| crystal | case | method | remark | result |
|---|---|---|---|---|
| a-SiO2/largely crystalline HfO2 with a mixed LaO_x–SmO_x layer (75% La, 25% Sm) | - | r²SCAN | a learned potential made the glass | change in threshold voltage -0.629 V; increase in stack thickness 2.916 Å; (E − E_crystalline oxide) per cation -0.456 eV |
| Ge→Bi substitution at the NiGe(010)/Ge(001) junction interface | 0.78×10¹⁴ per cm² | r²SCAN | the reference site may not be converged; an idealized interface; this method failed its lab check | impurity energy at the interface relative to the Ge interior -0.90 eV; interfacial segregation energy relative to bulk NiGe -1.01 eV |